## interstitial C near the interface of SiO2 on the polar faces of 4H-SiC (model 3), 1.3 Å into the amorphous SiO2 from interface 1, the Si face, (0001), of 4H-SiC against SiO2, bonded to 1 O + 1 Si at charge +2, bonded to 1 O + 2 Si at charge -2
TASK results
remark: one site in one model; shallow levels aren't counted; includes a wider rearrangement of the stack
most stable defect charge state at the valence-band edge of 4H-SiC: 1 e
lowest-formation-energy charge state at the 4H-SiC conduction band minimum: 0.00 e